Relaxed structures from a DFT study of Bi on P's site at the P core of the 30° Shockley partial in InP (F-43m)

They can include metastable forms and reference structures, such as a clean host or a free molecule. Learned potentials proposed many of the starting structures, and made any amorphous part.

The defect in the dipole's cell (BiIn288P287), relaxed in r2SCAN:
576
Lattice="22.3452 -20.4671 0.9988 21.172 20.4671 -0.9253 0 0 16.707" pbc="T T T"
P 13.005 9.794 -0.406
In 27.537 7.191 -0.256
P 27.479 9.742 -0.256
In 15.434 10.633 -0.275
In 29.871 10.581 -0.339
P 17.904 6.408 -0.228
P 25.131 6.361 -0.196
In 20.322 7.238 -0.192
P 20.287 9.791 -0.206
In 22.699 10.633 -0.202
P 15.465 13.193 -0.248
P 22.698 13.189 -0.161
In 17.888 14.043 -0.17
In 25.103 14.039 -0.197
In 25.216 3.808 -0.136
P 17.96 16.599 -0.076
P 25.116 16.595 -0.113
In 20.38 17.471 -0.054
In 22.943 0.412 0.023
In 15.904 0.497 0.032
P 13.562 -0.393 0.141
In 28 -2.98 0.235
In 13.796 -2.914 0.271
P 30.529 -7.226 0.392
P 32.975 -3.741 0.369
In 11.167 -6.9 0.48
In 32.948 -6.32 0.484
Bi 11.3 -4.137 0.528
P 8.682 -7.351 0.623
In 6.329 -2.99 0.738
In 35.415 -2.929 0.85
P 6.386 -0.427 0.872
In 4.05 0.476 0.996
P 42.962 -0.439 1.102
In 40.567 0.424 1.169
P 4.403 3.01 1.249
P 35.62 -0.398 1.281
In 6.85 3.852 1.308
P 6.918 6.405 1.422
In 35.928 3.876 1.519
P 9.953 -0.585 1.636
P 35.973 6.427 1.56
In 9.359 7.213 1.617
P 11.895 2.934 1.717
P 33.522 3.122 1.69
In 31.145 7.273 1.705
P 31.13 9.818 1.732
In 11.795 10.676 1.664
In 14.306 3.837 1.843
P 14.245 6.392 1.764
P 28.76 6.378 1.828
P 16.653 9.791 1.825
In 26.306 10.625 1.843
In 28.827 3.819 1.889
P 21.525 6.38 1.904
In 16.671 7.235 1.852
In 23.937 7.223 1.894
P 23.899 9.78 1.885
In 19.074 10.635 1.882
P 19.09 13.192 1.921
P 26.301 13.183 1.878
In 21.503 14.046 1.937
P 31.264 -0.455 1.979
P 19.189 2.982 1.953
P 26.427 2.966 1.957
In 21.602 3.825 1.969
P 21.557 16.604 2.031
In 23.966 17.472 2.003
P 24.178 -0.442 2.109
In 12.24 0.422 2.147
In 19.358 0.433 2.134
In 26.578 0.413 2.071
P 16.96 -0.422 2.182
P 19.53 -17.483 2.299
In 21.935 -16.617 2.252
P 22.006 -14.059 2.336
In 24.42 -13.207 2.342
In 21.998 -6.391 2.34
P 21.938 -3.836 2.263
In 17.164 -2.976 2.326
In 24.35 -2.992 2.27
In 33.509 0.656 2.334
In 17.201 -13.195 2.399
P 17.203 -10.64 2.427
P 24.445 -10.649 2.372
In 19.61 -9.793 2.375
In 26.865 -9.803 2.417
P 19.586 -7.237 2.358
P 26.856 -7.245 2.385
In 14.752 -6.4 2.437
P 14.778 -3.835 2.431
P 29.234 -3.838 2.357
In 31.653 -2.952 2.394
In 29.278 -6.394 2.461
P 31.727 -10.68 2.562
In 12.396 -9.884 2.599
P 12.38 -7.341 2.648
P 34.162 -7.217 2.6
In 9.85 -3.009 2.624
In 7.531 -6.434 2.728
In 36.597 -6.399 2.828
P 7.485 -3.877 2.808
In 7.805 0.465 2.803
P 36.656 -3.841 2.92
In 39.102 -3.009 3.019
P 2.972 -0.436 3.105
P 39.372 -0.461 3.238
In 0.584 0.437 3.164
In 36.981 0.369 3.351
P 8.127 2.955 3.383
P 37.101 2.953 3.573
In 10.591 3.734 3.745
P 10.583 6.317 3.729
In 34.782 7.238 3.675
In 32.38 3.978 3.808
P 32.346 6.507 3.798
In 13 7.219 3.834
P 13.004 9.791 3.773
In 29.927 10.654 3.83
In 27.557 7.236 3.917
P 27.524 9.793 3.919
In 15.43 10.639 3.903
P 15.453 13.201 3.93
P 15.527 2.973 3.967
P 30.035 2.964 3.965
In 17.955 3.819 4.025
In 25.221 3.824 4.038
P 17.887 6.376 3.951
P 25.152 6.38 3.979
In 20.307 7.223 3.987
P 20.283 9.78 3.971
In 22.696 10.633 3.977
P 22.709 13.192 4.015
In 17.878 14.042 4.011
In 25.117 14.05 3.981
In 30.124 0.385 4.107
P 22.818 2.973 4.064
P 17.939 16.598 4.114
P 25.155 16.613 4.076
In 20.357 17.466 4.128
P 27.733 -0.453 4.198
P 20.59 -0.435 4.209
In 15.665 0.428 4.23
In 22.983 0.422 4.189
P 23.129 -17.472 4.338
In 25.547 -16.607 4.344
In 18.317 -16.63 4.397
P 25.628 -14.051 4.435
In 20.797 -13.208 4.43
P 23.209 -7.242 4.436
P 18.357 -3.843 4.404
P 25.569 -3.846 4.379
In 20.75 -2.986 4.356
In 27.987 -2.994 4.42
P 13.222 -0.427 4.366
P 18.39 -14.066 4.474
In 28.051 -13.201 4.504
P 20.813 -10.648 4.462
P 28.09 -10.64 4.518
In 16.008 -9.799 4.528
In 23.227 -9.799 4.457
P 15.975 -7.245 4.514
In 18.382 -6.398 4.451
In 25.628 -6.401 4.463
P 32.99 -3.73 4.542
In 13.475 -2.976 4.464
In 30.519 -9.793 4.63
P 30.533 -7.221 4.568
P 13.623 -10.692 4.65
In 11.107 -6.354 4.667
In 32.952 -6.312 4.659
P 11.054 -3.753 4.738
P 8.73 -7.257 4.802
In 6.386 -2.989 4.936
In 35.455 -2.972 5.021
P 6.733 -0.432 4.999
In 4.289 0.434 5.141
In 33.596 0.649 5.132
P 42.881 -0.442 5.293
In 40.492 0.427 5.372
P 4.441 2.988 5.416
P 35.842 -0.476 5.484
In 6.877 3.829 5.47
P 6.93 6.389 5.587
In 35.957 3.881 5.682
P 35.987 6.427 5.751
In 9.363 7.211 5.787
In 11.793 10.677 5.84
P 11.838 2.888 5.924
P 33.567 3.099 5.864
P 14.228 6.36 5.944
In 31.141 7.296 5.902
P 31.128 9.841 5.913
In 14.272 3.796 6.03
In 28.816 3.831 6.031
P 28.758 6.392 6
In 16.656 7.217 6.026
P 16.647 9.777 5.998
In 26.31 10.622 6.017
P 19.191 2.975 6.126
P 26.42 2.971 6.131
In 21.603 3.822 6.143
P 21.527 6.377 6.079
In 23.939 7.221 6.067
P 23.902 9.777 6.06
In 19.068 10.625 6.057
P 19.09 13.184 6.093
P 26.296 13.177 6.06
In 21.503 14.044 6.109
P 31.471 -0.383 6.182
P 21.556 16.602 6.199
In 23.96 17.481 6.17
P 16.969 -0.436 6.278
P 24.153 -0.444 6.302
In 19.365 0.425 6.267
In 26.542 0.417 6.273
In 21.921 -16.614 6.431
P 19.513 -17.481 6.476
P 22.001 -14.057 6.513
In 24.414 -13.197 6.52
P 24.447 -10.64 6.548
P 19.585 -7.239 6.545
In 21.997 -6.394 6.522
P 14.71 -3.855 6.525
P 21.943 -3.839 6.458
P 29.263 -3.815 6.53
In 17.104 -2.988 6.455
In 24.351 -2.993 6.456
In 17.21 -13.191 6.576
P 17.208 -10.636 6.613
In 19.615 -9.794 6.559
In 26.868 -9.793 6.597
P 26.867 -7.234 6.562
In 14.758 -6.411 6.602
In 29.291 -6.377 6.637
In 31.684 -2.907 6.57
In 12.1 0.404 6.564
P 31.727 -10.683 6.736
In 12.376 -9.827 6.704
P 12.359 -7.277 6.693
P 34.159 -7.218 6.777
In 7.523 -6.444 6.911
In 9.924 -3.099 6.947
In 36.592 -6.403 7.018
P 7.519 -3.897 7.006
P 36.643 -3.847 7.128
In 39.08 -2.996 7.207
P 3.001 -0.425 7.194
In 7.676 0.451 7.233
In 0.606 0.439 7.281
P 39.314 -0.446 7.462
In 36.921 0.443 7.606
P 8.088 2.97 7.582
P 9.928 -0.622 7.746
P 37.106 2.995 7.762
In 34.764 7.277 7.84
In 10.559 3.747 7.941
P 10.573 6.325 7.907
P 13.003 9.79 7.948
In 32.368 3.902 7.954
P 32.355 6.457 7.962
In 12.995 7.218 8.01
In 29.907 10.644 8.014
P 15.555 2.976 8.14
P 30.001 3.002 8.129
P 17.894 6.388 8.126
In 27.55 7.219 8.098
P 20.283 9.782 8.147
P 27.513 9.776 8.098
In 15.432 10.63 8.079
P 15.463 13.19 8.106
In 30.181 0.454 8.211
P 22.813 2.968 8.243
In 17.968 3.836 8.196
In 25.219 3.819 8.218
P 25.143 6.374 8.158
In 20.314 7.227 8.161
In 22.697 10.628 8.152
P 22.695 13.185 8.193
In 17.886 14.04 8.183
In 25.1 14.037 8.158
P 25.119 16.593 8.243
P 27.788 -0.434 8.343
P 17.953 16.597 8.278
In 20.37 17.471 8.3
P 20.537 -0.432 8.392
In 15.858 0.442 8.385
In 22.942 0.415 8.376
P 23.136 -17.472 8.504
In 25.557 -16.61 8.503
In 20.706 -2.984 8.523
P 13.52 -0.48 8.492
In 18.332 -16.621 8.583
P 25.631 -14.054 8.601
In 20.803 -13.206 8.61
P 20.824 -10.648 8.64
In 23.235 -9.797 8.636
P 23.219 -7.241 8.612
In 18.364 -6.39 8.627
In 25.637 -6.393 8.638
P 18.299 -3.832 8.557
P 25.589 -3.837 8.553
In 13.552 -3.037 8.641
In 28.006 -2.977 8.589
P 18.397 -14.06 8.653
In 28.058 -13.215 8.671
P 28.09 -10.651 8.692
In 15.987 -9.794 8.704
P 15.955 -7.236 8.698
P 30.528 -7.227 8.746
P 32.975 -3.742 8.722
P 13.578 -10.632 8.8
In 30.517 -9.799 8.805
In 11.179 -6.574 8.838
In 32.948 -6.321 8.837
P 11.233 -4.059 8.854
P 8.736 -7.28 8.976
In 6.336 -3.005 9.098
In 35.414 -2.93 9.204
P 6.39 -0.44 9.23
In 4.057 0.473 9.351
P 42.96 -0.439 9.456
In 40.566 0.425 9.523
P 35.62 -0.399 9.635
P 4.406 3.007 9.602
In 6.858 3.838 9.662
P 6.92 6.394 9.776
In 35.93 3.872 9.868
P 35.978 6.421 9.902
P 9.972 -0.632 9.988
P 33.523 3.122 10.042
In 9.358 7.21 9.97
In 11.793 10.675 10.017
P 11.891 2.923 10.071
P 14.243 6.384 10.116
In 31.148 7.285 10.057
P 31.131 9.833 10.085
In 14.302 3.827 10.195
In 28.828 3.826 10.241
P 28.764 6.387 10.181
In 16.668 7.229 10.204
In 23.937 7.224 10.246
P 16.652 9.786 10.177
P 23.903 9.78 10.237
In 19.072 10.632 10.234
In 26.312 10.628 10.193
P 26.303 13.184 10.231
P 31.264 -0.456 10.331
P 19.184 2.977 10.305
P 26.429 2.971 10.309
In 21.598 3.823 10.32
P 21.525 6.378 10.256
P 19.087 13.189 10.274
In 21.5 14.044 10.29
In 23.953 17.472 10.348
In 26.579 0.417 10.423
P 21.548 16.602 10.381
P 16.948 -0.426 10.536
P 24.179 -0.44 10.461
In 12.243 0.411 10.496
In 19.349 0.427 10.485
In 21.935 -16.617 10.606
P 21.944 -3.837 10.608
In 17.106 -2.979 10.649
In 24.353 -2.99 10.62
P 19.53 -17.483 10.653
P 22.006 -14.06 10.691
In 17.204 -13.195 10.75
In 24.42 -13.208 10.696
P 24.446 -10.649 10.727
In 19.614 -9.794 10.727
P 19.587 -7.239 10.709
P 26.857 -7.245 10.739
In 21.998 -6.392 10.691
P 29.236 -3.838 10.711
In 31.655 -2.952 10.748
In 33.509 0.656 10.685
P 17.207 -10.64 10.776
In 26.865 -9.802 10.771
In 14.752 -6.404 10.801
In 29.279 -6.395 10.814
P 14.712 -3.846 10.758
In 9.96 -3.101 10.813
P 31.726 -10.683 10.915
In 12.376 -9.823 10.918
P 12.358 -7.272 10.966
P 34.161 -7.218 10.953
In 7.529 -6.43 11.072
P 7.553 -3.878 11.134
In 36.596 -6.4 11.182
In 7.82 0.434 11.16
P 36.654 -3.842 11.275
In 39.099 -3.009 11.373
P 2.97 -0.437 11.456
In 0.582 0.438 11.517
P 39.371 -0.461 11.592
In 36.98 0.369 11.704
P 8.134 2.935 11.734
P 37.1 2.953 11.925
In 34.783 7.237 12.006
In 10.592 3.731 12.098
P 10.584 6.314 12.081
P 32.346 6.506 12.146
P 13.004 9.79 12.125
In 32.38 3.978 12.158
In 13 7.218 12.186
In 29.927 10.655 12.188
P 15.528 2.974 12.321
P 30.035 2.963 12.315
P 17.887 6.376 12.304
P 25.152 6.381 12.331
In 20.307 7.223 12.339
In 27.557 7.236 12.27
P 20.283 9.78 12.323
P 27.525 9.793 12.273
In 15.43 10.639 12.255
In 22.697 10.633 12.327
P 15.453 13.2 12.283
In 25.117 14.05 12.333
P 22.818 2.973 12.415
In 17.956 3.82 12.379
In 25.221 3.824 12.39
P 22.709 13.192 12.367
In 17.878 14.042 12.365
P 25.155 16.613 12.406
P 27.733 -0.453 12.55
In 22.982 0.422 12.54
In 30.123 0.384 12.459
P 17.937 16.598 12.468
In 20.355 17.466 12.481
P 20.589 -0.435 12.557
In 15.667 0.43 12.59
P 23.129 -17.472 12.692
In 25.548 -16.608 12.696
P 18.352 -3.843 12.709
P 25.568 -3.845 12.731
In 20.746 -2.986 12.69
P 13.225 -0.427 12.724
In 18.317 -16.629 12.75
P 18.39 -14.066 12.827
P 25.628 -14.051 12.789
In 20.796 -13.208 12.784
P 20.813 -10.648 12.816
In 23.227 -9.799 12.811
P 23.209 -7.242 12.788
In 18.381 -6.398 12.8
In 25.628 -6.4 12.815
In 13.477 -2.976 12.824
In 27.987 -2.994 12.773
In 28.051 -13.201 12.853
P 13.622 -10.693 12.947
P 28.09 -10.641 12.87
In 16.009 -9.801 12.876
P 15.976 -7.248 12.872
P 30.533 -7.221 12.922
P 32.99 -3.73 12.897
In 30.519 -9.793 12.983
In 11.107 -6.356 13.027
In 32.952 -6.312 13.013
P 11.054 -3.758 13.007
P 8.73 -7.256 13.151
In 6.388 -2.991 13.244
In 35.455 -2.972 13.375
P 6.733 -0.433 13.354
In 4.289 0.433 13.49
In 33.595 0.649 13.485
P 42.88 -0.442 13.646
In 40.49 0.428 13.726
P 35.841 -0.475 13.838
P 4.442 2.988 13.767
In 6.877 3.831 13.813
P 6.931 6.391 13.936
In 35.955 3.885 14.031
P 35.981 6.433 14.093
In 9.364 7.212 14.139
P 33.566 3.1 14.216
In 11.794 10.677 14.193
P 11.842 2.899 14.278
P 14.23 6.369 14.297
In 31.138 7.283 14.253
P 16.649 9.782 14.35
P 31.128 9.826 14.266
In 14.277 3.806 14.382
In 28.815 3.824 14.382
P 21.528 6.379 14.431
P 28.754 6.383 14.352
In 16.659 7.223 14.378
In 23.939 7.222 14.419
P 23.898 9.778 14.412
In 19.071 10.629 14.409
In 26.305 10.622 14.367
P 19.092 13.187 14.446
P 26.297 13.177 14.413
P 31.47 -0.384 14.534
P 19.197 2.982 14.478
P 26.417 2.967 14.483
In 21.608 3.825 14.495
In 21.505 14.045 14.461
P 21.563 16.604 14.548
In 23.97 17.481 14.513
P 16.981 -0.429 14.633
In 19.375 0.432 14.619
In 26.541 0.414 14.624
P 24.15 -0.446 14.654
P 19.512 -17.48 14.83
In 21.92 -16.614 14.784
P 14.777 -3.856 14.843
P 21.934 -3.838 14.8
In 17.158 -2.984 14.78
In 24.345 -2.995 14.805
P 22 -14.056 14.867
In 17.208 -13.192 14.928
In 24.413 -13.196 14.873
P 24.446 -10.639 14.902
In 19.612 -9.792 14.911
In 26.867 -9.793 14.95
P 19.583 -7.236 14.895
P 26.866 -7.233 14.915
In 21.995 -6.393 14.873
P 29.261 -3.815 14.884
In 31.682 -2.907 14.923
In 12.104 0.416 14.916
P 17.204 -10.637 14.964
In 12.394 -9.893 15.023
P 12.381 -7.352 15.008
In 14.761 -6.416 14.967
In 29.29 -6.377 14.99
P 31.728 -10.682 15.089
P 34.16 -7.217 15.13
In 9.839 -3.028 15.161
In 7.527 -6.444 15.256
P 7.472 -3.894 15.333
In 36.594 -6.402 15.372
P 36.644 -3.846 15.482
P 3.001 -0.424 15.543
In 39.081 -2.994 15.562
In 0.605 0.439 15.632
In 7.666 0.481 15.586
P 39.312 -0.443 15.816
P 8.082 2.994 15.935
In 36.919 0.448 15.96
P 9.916 -0.583 16.095
P 37.101 3.002 16.116
In 34.765 7.265 16.194
In 10.559 3.753 16.296
In 32.366 3.896 16.307
P 10.575 6.331 16.261
P 32.353 6.45 16.315
In 12.996 7.223 16.364
P 15.577 3.019 16.493
P 29.999 2.997 16.482
In 17.99 3.861 16.549
In 30.179 0.45 16.564
P 22.809 2.964 16.597
P 20.539 -0.432 16.746
P 27.785 -0.436 16.697
P 23.136 -17.472 16.856
In 18.329 -16.619 16.937
In 25.557 -16.609 16.854
P 18.309 -3.829 16.911
P 25.581 -3.837 16.906
In 20.715 -2.984 16.876
P 18.393 -14.059 17.007
P 25.631 -14.053 16.953
In 20.799 -13.204 16.964
In 28.058 -13.213 17.02
P 20.819 -10.646 16.994
P 28.09 -10.65 17.044
In 23.232 -9.796 16.99
P 23.216 -7.239 16.965
In 18.369 -6.386 16.981
In 25.634 -6.393 16.991
In 15.984 -9.802 17.058
P 15.961 -7.242 17.054
P 13.577 -10.646 17.153
In 30.517 -9.798 17.158
